First-principles data

When Ca3LaB24 (Cmmm) is calculated with r²SCAN, the imaginary part of the interband dielectric function at 3 eV is 5.6 and the imaginary part of the interband dielectric function at 5 eV is 8.3.

We ran r²SCAN on SrIn (Pmma) and found that its imaginary part of the interband dielectric function at 0.5 eV is 18, its imaginary part of the interband dielectric function at 0.75 eV is 48, its imaginary part of the interband dielectric function at 1 eV is 31, its imaginary part of the interband dielectric function at 1.25 eV is 26, its imaginary part of the interband dielectric function at 1.5 eV is 18 and its imaginary part of the interband dielectric function at 2 eV is 15.

We ran r²SCAN on Hf2ZrZn (P4mm) and found that its imaginary part of the interband dielectric function at 3 eV is 13 and its imaginary part of the interband dielectric function at 5 eV is 8.8.

When Cr2NiRh (P4/mmm) is calculated with r²SCAN, the imaginary part of the interband dielectric function at 3 eV is 24 and the imaginary part of the interband dielectric function at 5 eV is 6.3.

We ran r²SCAN on ScFe4Zn8 (I4/mmm) and found that its imaginary part of the interband dielectric function at 3 eV is 15 and its imaginary part of the interband dielectric function at 5 eV is 9.7.

We ran r²SCAN on In2Ga3Sn (C2/c) and found that its imaginary part of the interband dielectric function at 0.5 eV is 249, its imaginary part of the interband dielectric function at 0.75 eV is 109, its imaginary part of the interband dielectric function at 1 eV is 61, its imaginary part of the interband dielectric function at 1.25 eV is 40, its imaginary part of the interband dielectric function at 1.5 eV is 33 and its imaginary part of the interband dielectric function at 2 eV is 22.

When Rh6Zn5In (Immm) is calculated with r²SCAN, the imaginary part of the interband dielectric function at 3 eV is 11 and the imaginary part of the interband dielectric function at 5 eV is 4.0.

When LaRuPtGe2 (P4/nmm) is calculated with r²SCAN, the imaginary part of the interband dielectric function at 0.5 eV is 27, the imaginary part of the interband dielectric function at 0.75 eV is 40, the imaginary part of the interband dielectric function at 1 eV is 41, the imaginary part of the interband dielectric function at 1.25 eV is 27, the imaginary part of the interband dielectric function at 1.5 eV is 23 and the imaginary part of the interband dielectric function at 2 eV is 18.

When Rh2Ga (I4/mmm) is calculated with r²SCAN, the imaginary part of the interband dielectric function at 0.5 eV is 66, the imaginary part of the interband dielectric function at 0.75 eV is 46, the imaginary part of the interband dielectric function at 1 eV is 37, the imaginary part of the interband dielectric function at 1.25 eV is 29, the imaginary part of the interband dielectric function at 1.5 eV is 23 and the imaginary part of the interband dielectric function at 2 eV is 26.

We ran r2SCAN+rVV10 on AmOI (P4/nmm) and found that its imaginary part of the interband dielectric function at 0.5 eV is 5.2, its imaginary part of the interband dielectric function at 0.75 eV is 5.8, its imaginary part of the interband dielectric function at 1 eV is 2.7, its imaginary part of the interband dielectric function at 1.25 eV is 1.2, its imaginary part of the interband dielectric function at 1.5 eV is 0.57 and its imaginary part of the interband dielectric function at 2 eV is 0.80.

When La5Ni4 (C2/m) is calculated with r²SCAN, the imaginary part of the interband dielectric function at 3 eV is 13 and the imaginary part of the interband dielectric function at 5 eV is 5.6.

When Th6TcPb2 (P-62m) is calculated with r²SCAN, the imaginary part of the interband dielectric function at 3 eV is 16 and the imaginary part of the interband dielectric function at 5 eV is 8.3.

When HSeF (P1) is calculated with r2SCAN+rVV10, the imaginary part of the interband dielectric function at 3 eV is 4.6 and the imaginary part of the interband dielectric function at 5 eV is 4.5.

When In3S4 (Fd-3m) is calculated with r²SCAN, the imaginary part of the interband dielectric function at 3 eV is 1.8 and the imaginary part of the interband dielectric function at 5 eV is 7.5.

When Rh3PdSn4 (Pm) is calculated with r²SCAN, the imaginary part of the interband dielectric function at 0.5 eV is 20, the imaginary part of the interband dielectric function at 0.75 eV is 19, the imaginary part of the interband dielectric function at 1 eV is 27, the imaginary part of the interband dielectric function at 1.25 eV is 28, the imaginary part of the interband dielectric function at 1.5 eV is 21 and the imaginary part of the interband dielectric function at 2 eV is 18.

We ran r²SCAN on MoFeNiRh (I-4m2) and found that its imaginary part of the interband dielectric function at 3 eV is 34 and its imaginary part of the interband dielectric function at 5 eV is 8.6.